compound  space group  theory  result
orthorhombic Pd₆PtAu₃  Pbam, orthorhombic  r2SCAN  platinum electric field gradient (Vzz) -5.07 ×10²¹ V/m²; Pt-site field-gradient asymmetry parameter 0.43
Fe3Ir  P4/mmm  r2SCAN  iridium electric field gradient (Vzz) 4.48 ×10²¹ V/m²; Ir-site field-gradient asymmetry parameter 0.00; magnitude of the Ir quadrupole coupling constant 88.4 MHz; highest nuclear quadrupole resonance frequency of iridium 44.2 MHz
Pt4Au2Si7  C2/m  r2SCAN  gold electric field gradient (Vzz) 12.7 ×10²¹ V/m²; Au-site field-gradient asymmetry parameter 0.88; magnitude of the Au quadrupole coupling constant 167 MHz; highest nuclear quadrupole resonance frequency of gold 93.9 MHz
tetragonal CrIrO₄  I4₁md, tetragonal  r2SCAN+U  iridium electric field gradient (Vzz) -22.6 ×10²¹ V/m²; Ir-site field-gradient asymmetry parameter 0.31
rhombohedral BaHgF₆  R3̄m, rhombohedral  r2SCAN  mercury electric field gradient (Vzz) -8.04 ×10²¹ V/m²; Hg-site field-gradient asymmetry parameter 0.00
monoclinic BaHgPdF₆  C2, monoclinic  r2SCAN  mercury electric field gradient (Vzz) -34.3 ×10²¹ V/m²; Hg-site field-gradient asymmetry parameter 0.22
monoclinic Au₂GeBr₆  C2/c, monoclinic  r2SCAN+rVV10  gold electric field gradient (Vzz) -26.5 ×10²¹ V/m²; Au-site field-gradient asymmetry parameter 0.12; magnitude of the Au quadrupole coupling constant 351 MHz; highest nuclear quadrupole resonance frequency of gold 176 MHz
monoclinic Mg₈Rh₂Ir  C2/m, monoclinic  r2SCAN  iridium electric field gradient (Vzz) -10.5 ×10²¹ V/m²; Ir-site field-gradient asymmetry parameter 0.24; magnitude of the Ir quadrupole coupling constant 207 MHz; highest nuclear quadrupole resonance frequency of iridium 104 MHz
BaAuSb  P63/mmc  r2SCAN+rVV10  gold electric field gradient (Vzz) 42.8 ×10²¹ V/m²; Au-site field-gradient asymmetry parameter 0.00
Y7Pt3  P63mc  r2SCAN  platinum electric field gradient (Vzz) 30.9 ×10²¹ V/m²; Pt-site field-gradient asymmetry parameter 0.24
tetragonal RhCu₆Au  P4/mmm, tetragonal  r2SCAN  gold electric field gradient (Vzz) -0.87 ×10²¹ V/m²; Au-site field-gradient asymmetry parameter 0.00; magnitude of the Au quadrupole coupling constant 11.5 MHz; highest nuclear quadrupole resonance frequency of gold 5.73 MHz
orthorhombic Sr₂CaZn  Imm2, orthorhombic  r2SCAN  calcium electric field gradient (Vzz) 1.96 ×10²¹ V/m²; Ca-site field-gradient asymmetry parameter 0.05; magnitude of the Ca quadrupole coupling constant 1.93 MHz; highest nuclear quadrupole resonance frequency of calcium 0.414 MHz; zinc electric field gradient (Vzz) -1.34 ×10²¹ V/m²; Zn-site field-gradient asymmetry parameter 0.35
hexagonal NdAuSn  P6₃/mmc, hexagonal  r2SCAN  gold electric field gradient (Vzz) 31.3 ×10²¹ V/m²; Au-site field-gradient asymmetry parameter 0.00; magnitude of the Au quadrupole coupling constant 413 MHz; highest nuclear quadrupole resonance frequency of gold 207 MHz
tetragonal Sc₄Co₃Au  P4/mmm, tetragonal  r2SCAN  gold electric field gradient (Vzz) -23.6 ×10²¹ V/m²; Au-site field-gradient asymmetry parameter 0.00; magnitude of the Au quadrupole coupling constant 312 MHz; highest nuclear quadrupole resonance frequency of gold 156 MHz
hexagonal Zr₃PtAu₂Al₃  P6̄2m, hexagonal  r2SCAN  gold electric field gradient (Vzz) -14.6 ×10²¹ V/m²; Au-site field-gradient asymmetry parameter 0.00; magnitude of the Au quadrupole coupling constant 193 MHz; highest nuclear quadrupole resonance frequency of gold 96.4 MHz
orthorhombic SrYAl  Cmcm, orthorhombic  r2SCAN  strontium electric field gradient (Vzz) -4.04 ×10²¹ V/m²; Sr-site field-gradient asymmetry parameter 0.38; magnitude of the Sr quadrupole coupling constant 29.8 MHz; highest nuclear quadrupole resonance frequency of strontium 4.91 MHz; yttrium electric field gradient (Vzz) 5.63 ×10²¹ V/m²; Y-site field-gradient asymmetry parameter 0.21
cubic Ba₃Pd₄Au₄  I4̄3m, cubic  r2SCAN  gold electric field gradient (Vzz) -31.2 ×10²¹ V/m²; Au-site field-gradient asymmetry parameter 0.00; magnitude of the Au quadrupole coupling constant 412 MHz; highest nuclear quadrupole resonance frequency of gold 206 MHz
Ag2AuZn8  C2/m  r2SCAN  gold electric field gradient (Vzz) 25.8 ×10²¹ V/m²; Au-site field-gradient asymmetry parameter 0.49; magnitude of the Au quadrupole coupling constant 341 MHz; highest nuclear quadrupole resonance frequency of gold 177 MHz
tetragonal Pd₄Au₄Bi  I4/mmm, tetragonal  r2SCAN  gold electric field gradient (Vzz) 8.92 ×10²¹ V/m²; Au-site field-gradient asymmetry parameter 0.13
monoclinic TiPd₂CuAu  P2₁/m, monoclinic  r2SCAN  gold electric field gradient (Vzz) 6.32 ×10²¹ V/m²; Au-site field-gradient asymmetry parameter 0.69; magnitude of the Au quadrupole coupling constant 83.5 MHz; highest nuclear quadrupole resonance frequency of gold 45.0 MHz
tetragonal Y₃Ru₂Pt  P4/mmm, tetragonal  r2SCAN  platinum electric field gradient (Vzz) -16.4 ×10²¹ V/m²; Pt-site field-gradient asymmetry parameter 0.00
tetragonal LaScPt₂Ga  I4̄m2, tetragonal  r2SCAN  platinum electric field gradient (Vzz) 33.8 ×10²¹ V/m²; Pt-site field-gradient asymmetry parameter 0.73
monoclinic Ba₂HgWO₆  C2/m, monoclinic  r2SCAN  mercury electric field gradient (Vzz) 3.22 ×10²¹ V/m²; Hg-site field-gradient asymmetry parameter 0.36
orthorhombic TiNiRuPt  Pmmm, orthorhombic  r2SCAN  platinum electric field gradient (Vzz) 11.9 ×10²¹ V/m²; Pt-site field-gradient asymmetry parameter 0.31
triclinic Ag₂Au₃Sn₂  P1̄, triclinic  r2SCAN  silver electric field gradient (Vzz) -3.79 ×10²¹ V/m²
monoclinic Y₃IrI₃  P2₁/m, monoclinic  r2SCAN+rVV10  iridium electric field gradient (Vzz) -20.4 ×10²¹ V/m²; Ir-site field-gradient asymmetry parameter 0.36; magnitude of the Ir quadrupole coupling constant 402 MHz; highest nuclear quadrupole resonance frequency of iridium 205 MHz
orthorhombic Nb₂PdPt  Cmmm, orthorhombic  r2SCAN  platinum electric field gradient (Vzz) -9.69 ×10²¹ V/m²; Pt-site field-gradient asymmetry parameter 0.33
Ni2Cu3Au2  C2/m  r2SCAN  gold electric field gradient (Vzz) -2.97 ×10²¹ V/m²; Au-site field-gradient asymmetry parameter 0.98
orthorhombic Fe₅IrAl₆  Cmmm, orthorhombic  r2SCAN  iridium electric field gradient (Vzz) 22.9 ×10²¹ V/m²; Ir-site field-gradient asymmetry parameter 0.35; magnitude of the Ir quadrupole coupling constant 452 MHz; highest nuclear quadrupole resonance frequency of iridium 231 MHz
tetragonal LuNiOsSi₂  I4̄m2, tetragonal  r2SCAN  osmium electric field gradient (Vzz) -7.09 ×10²¹ V/m²; Os-site field-gradient asymmetry parameter 0.00; magnitude of the Os quadrupole coupling constant 147 MHz; highest nuclear quadrupole resonance frequency of osmium 73.7 MHz
hexagonal Sc₃Mg₃PtSi₂  P6̄2m, hexagonal  r2SCAN  platinum electric field gradient (Vzz) 15.8 ×10²¹ V/m²; Pt-site field-gradient asymmetry parameter 0.00; silicon electric field gradient (Vzz) -0.67 ×10²¹ V/m²
monoclinic Sr₈ZnGa₂  C2/m, monoclinic  r2SCAN  zinc electric field gradient (Vzz) 1.72 ×10²¹ V/m²; magnitude of the Zn quadrupole coupling constant 5.06 MHz; highest nuclear quadrupole resonance frequency of zinc 1.35 MHz